First-principles data

C on O's site with added F near the interface of amorphous Al2O3 on amorphous InGaZnO4, 1.2 Å into the amorphous InGaZnO4 from interface 1
functional: r2SCAN meta-GGA
remark: one site in one model; includes a wider rearrangement of the stack; a nearby site is lower; a lower state of another sort isn't counted; not checked against measurements
EB, positive when bound, relative to interstitial F 6.3 Å deep in amorphous InGaZnO4, EF = E_VBM of amorphous InGaZnO4: -0.62 eV
binding energy (positive if bound) relative to interstitial F 6.3 Å into the amorphous InGaZnO4, Fermi level at mid-gap of amorphous InGaZnO4: 0.16 eV
F binding energy relative to interstitial F 6.3 Å into a-InGaZnO4, positive if bound, EF at the CBM of a-InGaZnO4: 0.16 eV